## α-Al2O3, Mg–Zn defect pair (MgAl–ZnAl), +1 charge state, S = 3/2, symmetry close to C1
DD-PBE0 on HSE06 geometries results
total aluminum spin population: -0.06 electrons
total magnesium spin population: 0.01 electrons
total oxygen spin population: 2.92 electrons
total zinc spin population: 0.14 electrons